titanium silicon carbide in P63/mmc, vacancy-mediated Li diffusion, on Si's site, paired with a vacancy of Si by optB86b-vdW on r²SCAN geometries (remark: not checked against measurements; activation energies built on it missed their lab check) → in-plane migration barrier, (001) plane 0.85 eV, energy of the highest solute–vacancy exchange transition state above the lowest-energy solute–vacancy pair 0.82 eV
diffusion of the interstitial F along the Σ5 (210)[001] symmetric tilt grain boundary in CsCl-type NiAl by PBEsol (remark: not checked against measurements) → energy barrier to migration along [001] 0.11 eV, energy barrier to migration along [1-20] 2.01 eV, excess migration barrier over bulk for the easiest direction -0.13 eV, migration barrier in the easiest direction minus the bulk's, plus the segregation energy -2.18 eV